Q: What does r²SCAN + spin-orbit coupling give for Y4PdGa12 (space group Im-3m) (r2SCAN structure)?
A: The v_F (Fermi-surface average) is 6.84 ×10⁵ m/s.

Task: estimate the r²SCAN + spin-orbit coupling result for tetragonal Lu-Ag compound LuAg4 (space group I4/m) (r2SCAN structure).
Answer: v_F (Fermi-surface average) 8.04 ×10⁵ m/s

Task: estimate the r2SCAN result for L21 ScPd2Ga (r2SCAN structure) (remark: the lattice has imaginary phonons at 295 K in one or more functionals).
Answer: v_F (Fermi-surface average) 6.87 ×10⁵ m/s

Task: estimate the HSE06 result for orthorhombic Sr-Au compound SrAu2 (space group Imma) (r2SCAN structure, axes a < b < c).
Answer: v_F (Fermi-surface average) 9.83 ×10⁵ m/s

Q: What does PBEsol give for alpha′-Ag3In (space group Pm-3m) (r2SCAN structure)?
A: The v_F (Fermi-surface average) is 13.0 ×10⁵ m/s.

Task: estimate the r2SCAN result for hexagonal Ba-Au compound BaAu2 (space group P6/mmm) (r2SCAN structure).
Answer: v_F (Fermi-surface average) 8.66 ×10⁵ m/s

Q: What does HSE06 give for trigonal copper phosphide (Cu3P) (space group P-3m1) (r2SCAN structure) (remark: the lattice has imaginary phonons at 295 K in one or more functionals)?
A: The v_F (Fermi-surface average) is 7.94 ×10⁵ m/s.

Q: What does r²SCAN + spin-orbit coupling give for monoclinic La4B2CI5 (space group C2/m) (r2SCAN structure, axes b < c < a) (remark: without dispersion, so weakly bound layers or chains may lie too far apart)?
A: The v_F (Fermi-surface average) is 5.32 ×10⁵ m/s.